Computed values

Q: What does r²SCAN give for O at the coincidence interface of Mo(110) with Ru(0001) (one solute atom per 1.05 nm², matched at 15:16 surface cells, rotated by 24.7°, Ru strained by 3% and 0.9%) (remark: this method missed its lab check; an idealized interface, with no sites tried inside the Ru)?
A: The change in ideal work of separation per segregant atom, Rice-Wang thermodynamic model, segregant on the Mo fracture surface (negative if embrittling) is -3.06 eV and the areal change in interface separation energy caused by the solute, solute left on the Mo surface is -0.47 J m⁻².

Q: What does rev-vdW-DF2 give for SiCl2CH3* → CH3* + SiCl2* on Si-terminated tetragonal MoSi2(112) (remark: not checked against measurements)?
A: The reaction energy for separately adsorbed reactants and products is -0.14 eV.

Q: What does r2SCAN ΔSCF give for the fluorine-fluorine pair (F_i–F_i) in ZnGaInO4 in P2/m (Ga and Zn ordered in rows, charge -2, on the O site with 2 Ga at 1.90 Å and 2 Zn at 1.99 to 2.34 Å, atom: F with 1 Ga at 1.87 Å, 2 Zn at 1.99 to 2.18 Å and 2 O at 2.37 to 2.42 Å, part of the defect) (remark: such values missed their lab check, which had only other elements)?
A: The F 1s core-level shift with respect to F_O in the +1 charge state is -2.09 eV, the F 1s BE shift due to initial-state effects, relative to the F-on-O defect at q = +1 is -2.51 eV and the F 1s XPS shift due to final-state effects (referenced to fluorine substituting for oxygen in the +1 charge state) is 0.42 eV.

Task: estimate the r2SCAN+rVV10 result for a shorted capacitor of tetragonal (P4mm) BaTiO3 (001) between Co-ended CoAl(001) electrodes (16 cation planes thick, ending in TiO2 below and BaO above, CsCl-type CoAl strained to fit the film, abrupt single-domain model, polarized away from the top interface) (remark: not checked against measurements; sensitive to spin; carriers spilled into the film in r2SCAN+rVV10, so barriers and fields reflect a pinned band edge, not the interface).
Answer: D-field in the middle of the film 26.8 μC/cm2

Q: What does scalar-relativistic CCSD(T) give for a pair of neutral Ne and Tl atoms in vacuum (lowest-lying state found, measured from the free-atom dissociation limit) (remark: not checked against measurements; lacks spin-orbit coupling, which matters here)?
A: The E_int at R = 0.9 Å is 163.7 eV, the E_int at R = 1 Å is 106.4 eV, the E_int at R = 1.1 Å is 69.77 eV, the E_int at R = 1.2 Å is 44.98 eV, the E_int at R = 1.3 Å is 29.12 eV and the E_int at R = 1.4 Å is 19.01 eV.

Q: What does r2SCAN + Boltzmann transport with a constant mean free path give for Pt5InAs in P4/mmm (r2SCAN structure) (remark: this method missed its lab check; the bands' parts of the mean Hall coefficient nearly cancel, so unequal scattering could change even its sign)?
A: The n_H(295 K) from the magnitude of the mean Hall coefficient is 1.76 ×10²² cm⁻³ and the Hall mobility μ_H at 295 K per nanometer of mean free path is 0.859 cm2/V·s.

Q: What does PBEsol ΔSCF on r2SCAN geometries give for a vacancy of Si next to interstitial H in α-quartz SiO2 in P3221 (charge -1, atom: O with 1 H at 1.07 Å and 1 Si at 1.58 Å, 1.1 Å from the defect) (remark: such values missed their lab check)?
A: The change in oxygen 1s binding energy from its perfect-crystal value is -2.40 eV.

Q: What does B3LYP-D4/C-PCM give for the third intermediate in the aqueous cleavage of the Si-N bond of Si(NH2)3-NHSi(OH)3 (a cluster model of silicon nitride) by acid hydrolysis with H3O⁺ (3 further explicit waters, etchant at 1 mol/L, associative path; at this point: adduct)?
A: The Si-N bond distance (bond to the leaving group) is 1.736 Å, the new Si–O bond length is 1.669 Å and the angle between the newly formed bond and the leaving-group bond is 119 degrees.

Q: What does ωB97X-D3(BJ) give for the addition reaction WO2Cl2 + N2H4 → WO(NH2NH)(OH)Cl2 in the gas phase?
A: The Hirshfeld atomic charge q(W) in the product is 0.70 e.

Q: What does r2SCAN+rVV10 give for the reaction H2O(g) → OH* + H* (dissociative adsorption) at two neighbouring rebonded atoms at a step's foot (bare Si and bare Si) on clean Si(001)-2×1 with rebonded SB steps (4.73 nm² cell) (remark: a structure isn't fully relaxed; the steps were kept buckled, though a level form with spins is lower in some methods)?
A: The length of the newly formed O-Si bond in the product is 1.65 Å and the length of the newly formed H-Si bond in the product is 1.49 Å.

Task: estimate the r²SCAN result for an O atom (bonded to 2 In and 1 Ga; 3.06 Å from the defect) at an O vacancy (charge +2; the missing O was bonded to 2 In and 2 Ga; nearest metals Ga at 2.2 Å, In at 2.6 Å, In at 2.7 Å, Ga at 2.7 Å and Ga at 3.4 Å) in a-In-Ga-O (cation ratio In:Ga = 2:1) (remark: such values missed their lab check; a learned potential made the glass).
Answer: C_Q(¹⁷O) 4.42 MHz and η_Q 0.34

Task: estimate the r2SCAN-D4//ωB97X-D3(BJ) result for the gas-phase abstraction Mo(PhEt)2 + OH → Mo(cyclo[C(CHCH3)CHCHCHCHCH])(PhEt) + H2O (PhEt: ethylbenzene) (remark: the same calculation in ωB97M-V missed its lab check on transition metals' reaction enthalpies).
Answer: enthalpy of reaction at 298 K -135.1 kJ mol⁻¹

Q: What does DD-RSH-CAM give for a substitutional indium impurity at the beryllium site in wurtzite BeO?
A: The closest indium–oxygen distance, charge state -3 is 2.19 Å, the off-center distance of the In dopant, charge state -3 is 0.21 Å, the closest indium–oxygen distance, charge state -5 is 2.17 Å and the off-center distance of the In dopant, charge state -5 is 0.29 Å.

Task: estimate the rev-vdW-DF2 result for SiHI2(ads) on NiSi(111) with Ni/Si termination (remark: some starts fell apart, so it may be short-lived).
Answer: closest Si(ads)–Ni(surf) contact 2.20 Å, closest I(ads)–Si(surf) contact 2.72 Å, longest I-Si bond length in the adsorbate 2.70 Å and d(Si–H) in the adsorbate 1.50 Å

Q: What does PBEsol ΔSCF on r2SCAN geometries give for the hydrogen-germanium pair (H_i–Ge_Al) in wurtzite AlN in P6_3mc (charge 0, atom: N with 3 Al at 1.87 to 1.95 Å and 1 Ge at 1.90 Å, 1.9 Å from the defect) (remark: such values missed their lab check)?
A: The change in nitrogen 1s binding energy from its perfect-crystal value is 0.21 eV.

Q: What does DLPNO-CCSD(T)/CBS//B3LYP-D4 plus ωB97M-V/SMD solvation give for the aqueous cleavage of the Ge-H bond of Ge(SiH3)F2-H (a cluster model of SiGe) by F⁻ (3 further explicit waters, etchant at 1 mol/L, associative path) (remark: this method missed its lab check; no saddle was found, so a constrained structure stands in for it; in ωB97M-V/SMD it lies below a neighboring minimum, so is no barrier from that side)?
A: The Gibbs energy of activation Δ‡G for TS1 measured from the isolated reactants (formation of the Ge-F bond, 25 °C) is 32.3 kJ mol⁻¹.

Q: What does rev-vdW-DF2 give for the reaction Cu(hfac)(vtms)* → Cu(vtms)* + hfac* on Al-terminated θ-CuAl2(001) (hfac: hexafluoroacetylacetonate, vtms: vinyltrimethylsilane, SiC5H12) (remark: this method missed its lab check; the barrier may be too low, as DFT didn't follow the whole path; it probably has a faster way to split)?
A: The barrier height from the adsorbed reactant to the transition state is 0.12 eV and the energy of the activated complex relative to the reactant in the gas phase is -3.23 eV.

Q: What does rev-vdW-DF2 give for an ordered monolayer of the phosphonic acid C6H7O3P (R-PO(OH)2 → RPO3H* + ½ H2, R = phenyl) on bare (110)-oriented tantalum surface (remark: not checked against measurements; a small difference, which magnifies errors; at one density or more, a proton has passed between the heads, so the equation gives their average form)?
A: The grafting energy per additional molecule between grafting densities of 4.35 and 5.21 nm⁻² (negative = favourable) is -1.7 eV.

Q: What does PBE0-D3(BJ)/SMD//B3LYP-D4 give for acid hydrolysis of the Si–Cl bond in SiCl2(OH)-Cl by aqueous H3O⁺ (with 3 extra explicit water molecules and 1 M etchant, via an associative route) (remark: this method missed its lab check; in ωB97M-V/SMD it lies below a neighboring minimum, so is no barrier from that side; probably too high, as the hydronium must stay beside the bond)?
A: The relative Gibbs energy of TS2 (hydrogen transfer, 25 °C, separated reactants as zero) is 62.0 kJ mol⁻¹.

Q: What does rev-vdW-DF2 give for CH2C(CH2)NH2/β-Mo2N(001) (mixed Mo/N termination) (remark: the program warned about an electronic state)?
A: The closest C(ads)–Mo(surf) contact is 2.28 Å, the closest N(ads)–Mo(surf) contact is 2.21 Å, the maximum C–C bond distance in the adsorbate is 1.47 Å and the d(C–N) in the adsorbate is 1.45 Å.

Task: estimate the vdW-DF2 result for HfBr4 on Ru(0001) with one hcp-hollow O per four surface Ru atoms in a (2×2) arrangement (non-dissociative adsorption, θ = 0.99 nm⁻²) (remark: partly dissociated, with a bond stretched by over 18%; a bond of the surface opens).
Answer: shortest bond length between an Hf atom of the adsorbate and an O atom of the surface 1.94 Å

Task: estimate the r²SCAN result for P63mc GaN containing 2.7×10²¹ cm⁻³ of Si_N substitutional defects (6.25% of N sites) (periodic dopants in charge state q = 0, undoped lattice parameters from r2SCAN, w/o SOC) (remark: not checked against measurements; the valence band edge is ill-defined).
Answer: calculated mean energy of the lowest majority-spin impurity band in the gap (above the valence band edge) 0.79 eV, calculated bottom of the lowest majority-spin impurity band in the gap (above the valence band edge) 0.46 eV, calculated top of the lowest majority-spin impurity band in the gap (above the valence band edge) 1.76 eV, occupancy of the lowest majority-spin impurity band in the band gap 97 %, share on Si of the lowest majority-spin impurity band in the gap 23 % and share on Si's neighbors of the lowest majority-spin impurity band in the gap 28 %

Q: What does scalar-relativistic r2SCAN give for a pair of neutral Ti and Cd atoms in vacuum (lowest-lying state found, measured from the free-atom dissociation limit) (remark: not checked against measurements)?
A: The E_int at R = 0.3 Å is 7057.2 eV, the E_int at R = 0.35 Å is 4747.9 eV, the E_int at R = 0.4 Å is 3324.1 eV, the E_int at R = 0.45 Å is 2399.5 eV, the E_int at R = 0.5 Å is 1780.7 eV and the E_int at R = 0.6 Å is 1012.8 eV.

Task: estimate the HSE06 result for the molybdenum interstitial in monoclinic HfO2 in P2_1/c (charge +3, spin 1/2, about C1 symmetry, nucleus: O with 1 Mo at 2.09 Å, 3 Hf at 2.10 to 2.28 Å and 1 O at 2.40 Å, 2.09 Å from the atom with the most spin).
Answer: a_iso(¹⁷O) -4.88 MHz, anisotropic part b of the ¹⁷O hyperfine interaction (A∥ = a_iso + 2b) -4.85 MHz, ¹⁷O quadrupole coupling constant -3.42 MHz, quadrupolar asymmetry parameter η_Q 0.41, atomic spin population (Voronoi partitioning) 0.029 electrons and s-orbital spin population in the atom's PAW sphere 0.001 electrons